Computed values

bare cubic TaN(100), distorted, C atom (bonded to 2 H, N and C; one of 4 alike) of intact adsorbed SiH2(NEt2)2, coverage 0.65 per nm²; RPBE ΔSCF on r2SCAN+rVV10 geometries (remark: not checked against measurements; the thin slab distorts; the surface is metastable, as it has a lower form; the slab is probably too thin, so it may be 0.4 eV off; the hole is probably overscreened in this small cell); core-level C 1s binding-energy shift (relative to C bonded to 2 H, N and C in gaseous SiH2(NEt2)2, after adding the adsorbate-free surface's work function): -1.15 eV